Within PET-OMat-S (machine-learned potential), intermetallic TaTiMn [Imma, orthorhombic] is found to have an average volume per atom of 15.0 Å3/atom.

BiTeO [I4/mmm, tetragonal] was studied in SevenNet-0 (machine-learned potential) (remark: doubtful: it relaxed to a cell whose proportions differ from the given one's by over 8%), where its average volume per atom equals 24.7 Å3/atom.

Within HSE06, titanium silver boride (Ti2AgB2) [Cmmm, orthorhombic] is found to have an average volume per atom of 11.8 Å3/atom.

Within SCAN+rVV10, intermetallic LiAl3 [Cmmm, orthorhombic] is found to have an average volume per atom of 16.1 Å3/atom.

CoPtNi2GeSi [P4mm, tetragonal] was studied in HSEsol, where its average volume per atom equals 11.9 Å3/atom.

intermetallic AgLaYAl [F-43m, cubic] was studied in r2SCAN, where its average volume per atom equals 26.3 Å3/atom.

Within PBEsol, indium aluminum sulfide (InAlS2) [Cc, monoclinic] is found to have an average volume per atom of 23.0 Å3/atom.

HgGeCl6 [R-3] was studied in r2SCAN, where its average volume per atom equals 23.8 Å3/atom.

scandium zirconium tin nitride (ScZrSnN) [P-3m1, trigonal] was studied in PET-OMAD-S (machine-learned potential), where its average volume per atom equals 16.6 Å3/atom.

Within MS0, calcium titanium antimonide (CaTiSb2) [R3m, rhombohedral] is found to have an average volume per atom of 26.6 Å3/atom.

intermetallic Ba6NaCd2In3 [Immm, orthorhombic] (+2% biaxial strain in the (010) plane) was studied in HSE06, where its average volume per atom equals 40.7 Å3/atom.

Within r²SCAN+rVV10, ZrSnSSe3 [Cm] is found to have an average volume per atom of 25.3 Å3/atom.